Calculated properties

formula & space group & system & observed & theory & remark & result \\
\hline
HfZrTi2O8 & C222, no. 21 & (001) plane strained biaxially by -0.75% & - & PET-OMat-S (machine-learned potential) & - & strain-induced change in total energy 0.882 meV/atom; mean biaxial stress (tension positive) -1.450 GPa \\
TaRuIrCo & Pmmm, no. 47 & - & - & PET-OMat-S (machine-learned potential) & - & formation enthalpy -0.38 eV atom⁻¹ \\
ordered Sn0.25Si0.75 & P-4m2, no. 115 & - & - & PBEsol & - & atomic volume 23.2 Å3/atom \\
V6GaSi & Pm-3, no. 200 & (001) plane strained biaxially by -4.5% & - & PBE & - & electronic density of states near the Fermi level (within about 0.2 eV) 1.125 states/eV per atom \\
cadmium diarsenide & I4122, no. 98 & (001) plane strained biaxially by +3% & - & r2SCAN & - & atomic volume 26.3 Å3/atom \\
ordered Ta0.75Nb0.25C & Pm-3m, no. 221 & - & - & PET-OMat-S (machine-learned potential) & - & B0 311 GPa \\
C15 KBi2 & - & - & band gap 0 eV (a metal, no gap) & rSCAN & - & theoretical electronic band gap 0.00 eV \\
AlInSb2 & P-4m2 & +0.75% uniaxial strain along [001] & - & LDA & - & length of lattice vector a 4.440 Å; c-axis lattice parameter 6.326 Å; ρ_calc 5.131 g/cc; average distance from each atom to its closest neighbor 2.699 Å; shortest Al–X distance (X in the first shell) 2.671 Å; maximum first-shell Al–neighbour separation r_max 2.671 Å \\
RuCo2Si6 & P-3m1, no. 164 & (11-20) plane strained biaxially by +1% & - & PBEsol & doubtful & strain-induced change in total energy 2.142 meV/atom \\
silicon carbide & P63/mmc, no. 194 & - & - & PBE & doubtful & energy relative to the Pm phase -57.47 meV/atom \\
GdCr4Al8 & I4/mmm, no. 139 & - & - & PBE+U & - & formation enthalpy -0.20 eV atom⁻¹ \\
Zn3STe2 & P3m1, no. 156 & - & - & PET-OMat-S (machine-learned potential) & - & elastic stiffness constant C44 20.77 GPa; Poisson's ratio from the Hill-averaged bulk and shear moduli 0.287; polycrystalline longitudinal sound velocity 3.970 km/s; isotropic aggregate VS 2.171 km/s; θD^el 242.2 K \\